BaSc2HfO6 (Pmc2_1, no. 26); MACE-MPA-0 (machine-learned potential); ΔH_f: -3.43 eV per atom
MgLa2MnC (P4/mmm, no. 123), Ge_C defect, 1-in-6 replacement; PBEsol+DMFT; maximum dynamically screened moment of a d shell in the paramagnetic state: 3.097 μB; instantaneous d-shell moment (maximum over sites): 3.351 μB
Np2Rh2In(100) slab (P4/mbm, no. 127), d_slab = 3.7 Å; DFT (LDA) (remark: doubtful: differences from other cells or methods may come from unequal k-meshes, smearings or other settings); maximum site-projected spin moment: 3.369 μB
Rb2AgBr3Cl (Amm2, no. 38), Se_Cl defect, doped with 25% selenium; BEEF-vdW; density of states within about 0.4 eV of the Fermi energy: 0.449 states/eV per atom
HgPF6Br (P1), sheet, 2 layers; HSE06+D3; calculated E_g: 1.12 eV
Rh5Pt2(101) slab (I4/mmm, no. 139), d_slab = 8.0 Å; DFT (r2SCAN); work function Φ: 4.84 eV
Sc3Ga(311) slab (Pm-3m, no. 221), d_slab = 7.8 Å; DFT (r2SCAN); surface energy γ: 1.37 J/m²
Hf2TiSe4Te2 (C2/m, no. 12), La_Hf defect, 1-in-6 replacement; HSE06+D3(BJ); density of states within about 0.4 eV of the Fermi energy: 0.172 states/eV per atom
AsO2, Br substituting for O (site 1 of 3) in a sheet, 1 in 16; optPBE-vdW (remark: doubtful); ionization energy: 6.63 eV
Ti3Ru3IrPt2Sn3 (Imm2, no. 44); DFT (r2SCAN); density of states within about 0.4 eV of the Fermi energy: 0.319 states/eV per atom; Voigt–Reuss–Hill shear modulus: 88.56 GPa; E_Hill: 233.4 GPa; ΔE_mix vs. I-4m2 TiRuIrSn and I-4m2 TiRuPtSn: -3.181 meV/atom; Poisson's ratio from the Hill-averaged bulk and shear moduli: 0.318; polycrystalline longitudinal elastic wave velocity v_l: 5.228 km s⁻¹
Ca2PdZn4Si3 (P-4m2, no. 115), Ga_Zn defect (site 3 of 3), 1-in-12 replacement; DFT (r2SCAN); density of states within about 0.4 eV of the Fermi energy: 0.273 states/eV per atom
Au3Ag2Zn2 (C2/m, no. 12), Mg_Zn defect, 1-in-8 replacement; hybrid DFT (HSE06); density of states within about 0.4 eV of the Fermi energy: 0.215 states/eV per atom